First-principles data

DFT-PBEsol predicts that MgZnS₂ (P4/mmm) has a volume per atom of 17 Å³ per atom.
DFT (LDA) predicts that Hf₂ZrTiN₄ (Cm) (+1.5% isotropic strain within the (001) plane) has a volume per atom of 11 Å³ per atom.
PET-OMat-S (machine-learned potential) predicts that SnSi3 (P3m1) has a lowest q = 0 optical phonon frequency ν_opt (minus sign if imaginary) of 73.93 cm⁻¹.
DFT-PBE predicts that La₂CuVO₆ (P4/mmm) (remark: doubtful: it includes the strain energy of another functional's geometry) has a formation energy per atom of -2.6 eV/atom.
PBE+D3(BJ) predicts that VOF3 (Pnc2) (-1.5% biaxial strain in the (100) plane) has a calculated minimum direct band gap of 2.175 eV.
DFT-PBEsol predicts that Li2InSi (P63/mmc) (at 2 GPa) has a volume per atom of 19 Å³ per atom.
MACE-MPA-0 (machine-learned potential) gives Ni₃Cu₃Sn₂ (R3m) (pressurized to 4.5 GPa) a volume per atom of 13 Å³ per atom.
DFT-PBE gives LaAg (Pm3̄m) (keeping the LaHg lattice) a calculated VBM–CBM gap of 0.0 eV. Measurements on unstrained LaAg (Pm-3m) find a band gap of 0 eV (a metal, no gap).
DFT-PBE gives Er₃Ni₁₃B₂ (P6/mmm) a formation energy per atom of -0.4 eV/atom.
DFT-PBEsol predicts that Hg₄ZnSe₅ (R3m) has a cell parameter a of 4.269 Å, a c-axis length of 52.55 Å, a density of 7.584 g/cm³, an average nearest-neighbor distance ⟨dNN⟩ of 2.592 Å, a shortest Zn–neighbor distance in the first coordination shell of 2.441 Å and a maximum first-shell bond length around zinc of 2.549 Å.
DFT-PBE predicts that LuInGaAlO₆ (Cm) (remark: doubtful) has a reciprocal of the direction-averaged inverse hole effective mass of 2.442 m0.
DFT-r2SCAN predicts that Ga3AlN2P2 (Cm) (-2.4% uniaxial strain along [010]) has a volume per atom of 15 Å³ per atom.